Computed values

Formula	Space group	System	Functional	Remark	Result
In₄PAs₃	Pmn2₁	-	r2SCAN	-	enthalpy of formation -0.38 eV per atom
TiSi₃C₄	Cm	-	r2SCAN	-	harmonic mean of the directional hole effective masses 1.170 mₑ
AlGa₂AsSe₃	Cm	tin on the aluminum site, 1 in 6	HSE06	doubtful	ΔE_sub 2.48 eV
ScCo4Al8	I4/mmm	neutral Co-on-Al antisite (next to 6 Al and 4 Co), 26-atom cell	LDA	-	DOS within ~0.4 eV of EF 0.805 states/eV per atom